Crystal	Space group	Functional	Cell parameter a [Å]	Cell length c [Å]	Mass per unit volume [g/cm^3]	Average nearest-neighbour interatomic distance [Å]	d_min(Cd–first shell) [Å]	Maximum first-shell bond length around cadmium [Å]
Sc2Au2Cd3	R-3m, rhombohedral	r²SCAN	4.813	21.59	9.443	2.799	2.772	3.213